According to optB88-vdW//rev-vdW-DF2, RhCl(CO)2 adsorbed on Rh(211) with an H precoverage of 11.2 nm⁻² (lateral cell area: 1.07 nm²) (remark: the same calculation in rev-vdW-DF2 missed its lab check on clean surfaces) has an adsorbate binding energy (negative = attractive) of -3.70 eV. According to r2SCAN on r2SCAN+rVV10 geometries, a surface O atom (bonded to Al, and to Si of the adsorbate; level with the adsorbate-free surface's top heavy atom) beside the adsorbed product of the step O-H* + SiMe3(NMe2) → O-SiMe3* + HNMe2 on hydroxylated α-Al2O3(0001), with 5.1 terminal OH and 5.1 bridging OH per nm² (coverage 0.73 per nm²) (remark: the product may have lower forms) has an initial-state Bader charge of O (no core hole) of -1.64 e and a Bader charge of O with the core hole (hole charge included) of -0.90 e. At the r2SCAN ΔSCF on HSE06 geometries level, an O atom (bonded to 4 Al at 1.86 to 1.95 Å; 5.0 Å from the defect's centre; 5.2 Å into the amorphous Al2O3 from the interface) at an O vacancy (charge +2; 1.9 Å into the amorphous Al2O3 from the interface) in a stack of In2O3(001) (bixbyite, Ia-3) with an amorphous Al2O3 overlayer (remark: atoms' shifts narrowly missed their lab check; one small model of the interface; includes a wider rearrangement of the stack; includes this model's interface dipole) shows a core-level O 1s binding-energy shift (relative to the mean line inside the bixbyite In2O3 without the defect) of 2.24 eV. According to ωB97M-V/C-PCM//B3LYP-D4, the aqueous cleavage of the Si-O bond of Si(OSiH3)3-OSiH3 (a cluster model of SiO2) by OH⁻ with N(CH3)4⁺ (3 further explicit waters, etchant at 1 mol/L, its parts already together, associative path) (remark: this method missed its lab check) has an overall free-energy barrier ΔG‡ (25 °C, largest climb from the reactants or any earlier minimum) of 48.3 kJ/mol and a log10 of the Eyring rate constant per bond (s⁻¹) at 25 °C and 1 M preassociated etchant of 4.3. According to RPBE on rescaled r2SCAN geometries, interstitial boron (B_i) in WN (tungsten mononitride) [Pm-3m] (energetically preferred site, surrounded by 6 W, B chemical potential set by rhombohedral α-B) (remark: not checked against measurements) has a solution energy without ZPE correction of -0.18 eV. According to r2SCAN ΔSCF on r2SCAN+rVV10 geometries, an O atom (in C8H24GeO2SbSi2; bonded to C and Ge; accepting an H bond from O; one of 2 alike) of the adsorbed product of the step O-Ge(OMe)3* + Sb(SiMe3)3 → O-Ge(OMe)2(Sb(SiMe3)2)* + SiMe3(OMe) (earlier: Ge(OMe)4 binds at O-H and loses OMe as MeOH) on α-cristobalite SiO2(101) with 4.9 single silanols per nm² (coverage 0.61 per nm²) (remark: not checked against measurements; the product may have lower forms; less sure, as electrons probably drifted into a level that the hole pulls down) has a core-level O 1s binding-energy shift (relative to O bonded to C and Ge in gaseous Ge(OMe)4) of -0.22 eV and a final-state (screening) part of the O 1s shift (relative to O bonded to C and Ge in gaseous Ge(OMe)4) of -1.16 eV. According to r2SCAN meta-GGA, Ru on Si's site at the 90° Shockley partial in Si [Fd-3m] (Burgers vector 1/6⟨112⟩, line along ⟨110⟩, glide plane (111), core structure: glide set, with the double-period reconstruction, one defect per 15.4 Å of line) (remark: this method missed its lab check) has a defect–dislocation binding energy at midgap E_F, q = -1 at the core and q = 0 in the bulk, positive for attraction of 0.25 eV and a segregation energy to the dislocation for charge state 0, sign chosen so that positive means attraction of 0.21 eV. According to DFT (PBEsol), an ordered substitutional alloy with Sn occupying 1/8 of the In sites in InP (indium phosphide) [F-43m] (charge-neutral In7SnP8 cell with F-43m symmetry, sheared on the (111) plane in the [11-2] direction, remaining stresses relaxed to zero) has a true shear stress τ at γ = 21% of 2.22 GPa, a true shear stress τ at γ = 24.5% of 2.46 GPa, a true shear stress τ at γ = 28% of 2.64 GPa, a true shear stress τ at γ = 31.5% of 2.71 GPa, a true shear stress τ at γ = 35% of 2.70 GPa and a true shear stress τ at γ = 38.5% of 2.66 GPa. At the r2SCAN meta-GGA level, BAs (F-43m) with Ge on 6.25% of the As sites (2.3×10²¹ cm⁻³) (periodic array of neutral dopants, at the undoped r2SCAN lattice, no spin-orbit coupling) (remark: the same calculation in HSE06 missed its lab check) shows an optical effective mass of the undoped host at the same hole concentration in the rigid-band approximation of 0.379 m_e and an unscreened plasma energy of the undoped host in the rigid-band approximation at the same hole concentration of 2.88 eV. According to r2SCAN-D4//ωB97X-D3(BJ), the reactant complex of the gas-phase ligand exchange RuHCl(CO)3 + SiH4 → RuH2(CO)3 + SiH3Cl (singlet) (remark: not checked against measurements) has a relative enthalpy at 298 K (vs. separated reactants) of -42.1 kJ/mol. According to HSE06 hybrid DFT, a substitutional gold impurity at the titanium site (Au_Ti) in rutile titanium dioxide (net spin moment: 1 μB for charge -2, 0 μB for charge -3, metastable defect configuration for charge -2) (remark: depends on the cell's size; a lower state was found; such values missed their lab check) has a relaxation energy in charge state -2, from the equilibrium geometry of charge state -3 of 0.75 eV, a mean number of phonons emitted (Huang–Rhys factor) on relaxing in charge state -2 from the charge -3 geometry of 17, an effective vibrational quantum ħΩ at charge -2 along the generalized coordinate Q between charge states -2 and -3 of 36 meV, a relaxation energy in charge state -3, from the equilibrium geometry of charge state -2 of 0.69 eV, a mean number of phonons emitted (Huang–Rhys factor) on relaxing in charge state -3 from the charge -2 geometry of 17 and an effective vibrational quantum ħΩ at charge -3 along the generalized coordinate Q between charge states -2 and -3 of 30 meV. At the PBEsol ΔSCF on r2SCAN+rVV10 geometries level, a C atom (in C2H6N; bonded to 3 H and N; one of 2 alike) of reacted HfCp(NMe2)3 (split into C9H17HfN2 (on Ge) and C2H6N (on Si)) on bare Si0.5Ge0.5(100) in the p(2×2) buckled-dimer reconstruction (adsorption density 0.82 nm⁻²) (remark: not checked against measurements; one random arrangement of the alloy; other products may be lower) shows a binding-energy shift of the C 1s photoelectron line from that of C with 3 H and one N as bonded neighbours in the gaseous HfCp(NMe2)3 precursor of -0.55 eV. According to harmonic transition-state theory on optB88-vdW//rev-vdW-DF2, H elimination from the amidinate complex Ir(Me-amd)(CO)2* to Ir(CH3NC(CH3)NCH2)(CO)2* + H* on the O-covered (7.4 per nm²) (111) face of iridium (1.61 nm² cell, Me-amd: N,N'-dimethylacetamidinate) (remark: the same calculation in rev-vdW-DF2 missed its lab check on clean surfaces' barriers; may be too fast, as any rise to the separated fragments isn't counted) has a decadic logarithm of the forward rate coefficient in s⁻¹ at 200 °C of 9.0, a decadic logarithm of the forward rate coefficient in s⁻¹ at 300 °C of 10.0, a decadic logarithm of the forward rate coefficient in s⁻¹ at 400 °C of 10.7 and a log10 of the unblocked reaction probability per gas-surface encounter at 300 °C (no blocking by the layer) of 0.0. At the r2SCAN meta-GGA level, a Zn atom (bonded to 4 O; to 5 O without the defect; 3.87 Å from the defect) at interstitial H (charge -1; as a hydroxyl; nearest metals Ga at 2.2 Å, Ga at 2.2 Å, Zn at 2.4 Å, Ga at 2.9 Å and Ga at 3.1 Å) in amorphous Ga-Zn-O with Ga:Zn = 2:1 (remark: not checked against measurements; a learned potential made the glass; metals trap two of the electrons; without the cell's charged background, about 0.2 eV higher per unit of positive charge; with the core hole its sign may differ) shows a Zn 1s BE shift (initial state only) vs. mean Zn BE of the defect-free film of 0.26 eV and an initial-state contribution to the Zn 1s binding energy shift, referenced to the same atom with no defect present of 0.14 eV. At the DD-PBE0 on HSE06 geometries level, a germanium–vacancy defect pair (Ge_Y–V_O) in bixbyite yttrium oxide (charge 0, spin 1/2, on the Y site with 6 O at a mean 2.28 Å, about C1 symmetry, nucleus: Y with 5 O at 2.21 to 2.30 Å, 3.79 Å from the atom with the most spin) (remark: this charge is never the stable one; the isotropic part lacks core polarization) shows a ⁸⁹Y isotropic hyperfine coupling constant of -54.6 MHz and a ⁸⁹Y dipolar hyperfine coupling constant T (A∥ = A_iso + 2T) of -4.96 MHz. According to a mean-field microkinetic model on RPBE//rev-vdW-DF2 (worse than guessing on published processes), thermal ALD of Mo on Mo(110) using Mo(PhMe)2 followed by NH3 (doses: 10 Pa for 2 s then 100 Pa for 10 s, with 5 s purges) (remark: this model missed its lab check; the model has no sink for the precursor's carbon, so any that stays limits growth; no growth of Mo, with solid Mo2C favoured; that may be false, as this functional puts deposition too far uphill) has a net growth per cycle (GPC) of Mo at 200 °C of 0.00 atoms/nm² and a net growth per cycle (GPC) of Mo at 300 °C of 0.00 atoms/nm².